DFT results

Crystal, System, Theory, Remark, Solute contribution to the specific grain boundary resistance [fΩ m²], Resistance-area product [fΩ m²], Mean reflection coefficient for electrons [%], Conductance per area from the Landauer formula [×10¹⁵ S/m²]
P segregated to the Σ11 (332)[1-10] symmetric tilt GB in face-centred cubic Cu, "on Cu sites, solute coverage 0.83 atoms/nm²", PBEsol + Landauer transport, the same calculation in r2SCAN missed its lab check on pure metals' clean boundaries; may not be converged, 0.057, 0.239, 21.1, 0.8846
W on the Cu site at the (112)[1-10] symmetric tilt grain boundary of θ-CuAl2, segregant areal density 1.21 nm^-2, r2SCAN + Landauer transport, this method missed its lab check on pure metals' clean boundaries; may include another fault beside the boundary; a lower structure may exist; may not be converged, 0.325, 0.913, 47.6, 0.5212
Mo impurity in a Σ5(001) twist boundary of FCC Rh, "on Rh sites, solute coverage 2.77 atoms/nm²", r2SCAN + Landauer transport, this method missed its lab check on pure metals' clean boundaries; the solute changed the boundary's structure; may not be converged, 0.086, 0.484, 53.5, 1.106
nickel substituting for Si at the Σ5 (310)[001] symmetric tilt grain boundary in fluorite CoSi2, segregant areal density 1.12 nm^-2, PBEsol + Landauer transport, the same calculation in r2SCAN missed its lab check on pure metals' clean boundaries; a lower structure may exist; may not be converged, -0.12, 2.10, 63.0, 0.2994
Co substituting for Ni at the Σ9 (221)[1-10] symmetric tilt grain boundary in CsCl-type NiAl, 4.06 solute atoms per nm², PBEsol + Landauer transport, the same calculation in r2SCAN missed its lab check on pure metals' clean boundaries; a lower structure may exist; the solute hardly binds there; the solute's site lies off the boundary plane; what a magnetic solute adds depends strongly on the functional; the functionals differ on the solute's moment; may not be converged; its magnetic state is unsure, 0, 1.06, 53.1, 0.4994
Cu-decorated Σ3 (112)[1-10] coherent twin boundary of bcc W, "on W sites, solute coverage 8.13 atoms/nm²", PBEsol + Landauer transport, the same calculation in r2SCAN missed its lab check on pure metals' clean boundaries; the functionals differ widely on the added resistance; may not be converged, 0.182, 1.15, 51.3, 0.4482
Co-for-Ti substitution at the (101) twin boundary of C54-TiSi2, "coverage of 2.49 solute atoms per nm², with c the longest axis and a the shortest", PBEsol + Landauer transport, the same calculation in r2SCAN missed its lab check on pure metals' clean boundaries; may not be converged, 1.56, 2.53, 61.9, 0.2447
symmetric Σ7 (321)[-111] tilt grain boundary in RuAl (CsCl structure) decorated with Cu on Ru sites, segregant areal density 3.0 nm^-2, PBEsol + Landauer transport, the same calculation in r2SCAN missed its lab check on pure metals' clean boundaries; may not be converged, -0.090, 0.975, 57.2, 0.5862
Mg at the (11-22)[1-100] symmetric tilt grain boundary in hcp Ru, "on Ru sites, solute coverage 4.23 atoms/nm²", PBEsol + Landauer transport, the same calculation in r2SCAN missed its lab check on pure metals' clean boundaries; may not be converged, 0.255, 0.648, 52.0, 0.8024
Ag at the Σ5 symmetric tilt GB in bcc Mo with boundary plane (310) and tilt axis [001], "on Mo sites, solute coverage 1.27 atoms/nm²", PBEsol + Landauer transport, the same calculation in r2SCAN missed its lab check on pure metals' clean boundaries; may not be converged, 0.18, 0.818, 50.9, 0.6220
B substituting for Si at the (111) twin boundary in MnP-type NiSi, 0.88 solute atoms per nm², PBEsol + Landauer transport, the same calculation in r2SCAN missed its lab check on pure metals' clean boundaries; may not be converged, 0.020, 1.49, 48.1, 0.3222
C at the Σ3(111)[1-10] coherent twin boundary in fcc Ir, "interstitial, 1.3 solute atoms/nm²", PBEsol + Landauer transport, the same calculation in r2SCAN missed its lab check on pure metals' clean boundaries; the solute hardly binds there; the solute's site lies off the boundary plane; may not be converged, 0.0364, 0.133, 20.3, 1.527
silicon at the Σ13 (510) symmetric tilt boundary about the [001] axis in fcc aluminum, "on Al sites, solute coverage 0.82 atoms/nm²", PBEsol + Landauer transport, the same calculation in r2SCAN missed its lab check on pure metals' clean boundaries; may not be converged, -0.008, 0.260, 28.5, 1.096
interstitial F at the Σ3 (112)[1-10] symmetric tilt grain boundary in L12 Al3Sc, segregant areal density 0.61 nm^-2, r2SCAN + Landauer transport, this method missed its lab check on pure metals' clean boundaries; may not be converged, -0.020, 1.76, 49.7, 0.2827